Computed values

monoclinic HfO2 (space group #14), (Mg_Hf–C_O) defect complex, charge +2, at a 3-fold site of O, C1 symmetry, atom: the defect's C, with 2 O, 1 Mg and 2 Hf as neighbours by DFT (r2SCAN) → on-site force constant along the stiffest axis (all other atoms fixed) 49.5 eV/Å², intermediate principal value of the onsite force-constant tensor Φii (all other atoms clamped) 34.9 eV/Å², self-force constant along the softest principal axis with the rest of the lattice frozen 12.3 eV/Å²